First-principles data

- amorphous In-Zn mixed oxide with a molar In-to-Zn ratio of 5:1, O atom (bonded to 3 In; 3.31 Å from the defect) at an O vacancy (charge 0; the missing O was bonded to 3 In; nearest metals In at 1.6 Å, In at 1.9 Å, In at 2.1 Å, In at 3.6 Å and In at 3.6 Å): HSE06 on r2SCAN geometries (remark: such values missed their lab check; a learned potential made the glass) oxygen-17 quadrupolar coupling C_Q 5.11 MHz
- Si0.5Ge0.5(100)-(2×1), with one H on each dimer atom, O atom (in C4H9O; bonded to C, and to Si of the surface) of reacted tBuOH (split into C4H9O (on Si) and H (on Ge)), coverage 0.82 per nm²: r2SCAN on r2SCAN+rVV10 geometries (remark: one random arrangement of the alloy; other products may be lower) atoms-in-molecules (AIM) charge on O in the ground state -1.39 e, Q_Bader of O (final state, incl. core-hole charge) -0.81 e, core-hole-induced increase in the adsorbate's Bader electron count (overestimates CT) 0.20